elementary step cyclo[C(CH(CH3)2)CH2CH2CH(CH3)CHCH]* -> cyclo[C(CH(CH3)2)CH2CH2C(CH3)CHCH]* + H* on the Ru(0001) surface / r2SCAN+rVV10//rev-vdW-DF2 (remark: the same calculation in rev-vdW-DF2 missed its lab check) / barrier height from the adsorbed reactant to the transition state 0.64 eV
the reaction O2* → 2 O* on Ir(111) / rev-vdW-DF2 (remark: this method missed its lab check) / barrier height from the adsorbed reactant to the transition state 0.13 eV / ETS relative to the gas-phase reactant -1.46 eV
amorphous In-Zn-O with In:Zn = 1:3, Zn atom (bonded to 5 O; 2.70 Å from the defect) at interstitial H (charge +1; as a hydroxyl; nearest metals Zn at 2.5 Å, Zn at 2.5 Å, Zn at 2.6 Å, Zn at 2.6 Å and Zn at 2.6 Å) / HSE06 on r2SCAN geometries (remark: such values missed their lab check; a learned potential made the glass; includes a lasting rearrangement of the glass) / nuclear quadrupole coupling constant C_Q of ⁶⁷Zn -16.9 MHz
H2O on hydroxylated bixbyite In2O3(111) with 3.4 bridging OH per nm², not dissociated, surface concentration 0.56E14 cm-2 / RPA+rSE@PBEsol//r2SCAN+rVV10 (remark: not checked against measurements) / adsorption energy, negative when adsorption is favourable -1.05 eV